Computed values

At the DFT-HSE06 level, substitutional Sr on the Hf site adjacent to substitutional Mg on the Hf site in monoclinic hafnium oxide (remark: the host may rearrange around Mg_Hf–Sr_Hf(0)) shows a metastable acceptor ionization energy (−/0) of 1.32 eV and a metastable transition level ε(−/0) measured down from the CBM of 4.36 eV.